First-principles data

According to GGA-PBE, MgZnTe2 (P3m1) (+1% biaxial strain in the (0001) plane) has an energy relative to the unstrained cell of 1.352 meV/atom and a mean in-plane stress, positive in tension of 0.700 GPa.
According to PET-OMat-S (machine-learned potential), ZrTi2VN4 (P2/m, no. 10) (-2% (010) biaxial strain) has an energy relative to the unstrained cell of 12.95 meV/atom and a mean in-plane stress, positive in tension of -10.55 GPa.
According to MACE-MPA-0 (machine-learned potential), Ni2AlSb (P4mm) (-3% biaxial strain in the (100) plane) has an energy relative to the unstrained cell of 9.223 meV/atom and a mean in-plane stress, positive in tension of -3.744 GPa.
According to MACE-MPA-0 (machine-learned potential), MoTaN (P4/nmm, no. 129) (-2.25% (110) biaxial strain, out-of-plane dimension fixed) has an energy relative to the unstrained cell of 28.84 meV/atom and a mean in-plane stress, positive in tension of -18.52 GPa.
According to r2SCAN+D3(BJ)-ATM, antifluorite Rb2Se (Fm-3m, no. 225) (+2.4% (110) biaxial strain, out-of-plane dimension fixed) has an energy relative to the unstrained cell of 5.336 meV/atom and a mean in-plane stress, positive in tension of 0.792 GPa.
At the PW91 level, cubic ZrBaO3 (+1.6% (110) biaxial strain) shows an energy relative to the unstrained cell of 6.774 meV/atom and a mean in-plane stress, positive in tension of 4.526 GPa.
At the GFN1-xTB (tight binding) level, SnSiGe2 (P3m1, no. 156) (uniaxially strained by -1.5% along [1-100]) shows an energy relative to the unstrained cell of 1.269 meV/atom and a uniaxial stress, positive in tension of -1.069 GPa.
At the SevenNet-l3i5 (machine-learned potential) level, Mn3Fe9Co4 (Pmmm) (+1.5% uniaxial strain along [001]) shows an energy relative to the unstrained cell of 0.298 meV/atom and a uniaxial stress, positive in tension of 0.567 GPa.